First-principles data

- TaWNb2C4 in P3m1: DFT (r2SCAN) resistivity at 300 K 68 μΩ cm
- tetragonal VTi3C4 in I4/mmm: DFT (PBEsol) resistivity at 300 K 26 μΩ cm
- tetragonal CaAg4Zn2 in I4/mmm: DFT (PBEsol) resistivity at 300 K 11 μΩ cm
- rhombohedral CaY2P in R-3m: DFT (r2SCAN) resistivity at 300 K 58 μΩ cm